{"formula": "missing sulfur atom with 2 added fluorine atoms near the monolayer-MoS₂/amorphous-HfO₂ interface", "case": "within 1L MoS₂, 1.5 Å away from interface no. 1", "xc": "r2SCAN+rVV10", "remark": "one site in one model; not checked against measurements", "binding energy (positive if bound) relative to 2 separate atoms of interstitial F 0.3 Å into the monolayer MoS2 (Fermi level at the VBM of monolayer MoS2) [eV]": 2.54, "binding energy (positive if bound) relative to 2 separate atoms of interstitial F 0.3 Å into the monolayer MoS2 (Fermi level at mid-gap of monolayer MoS2) [eV]": 0.81}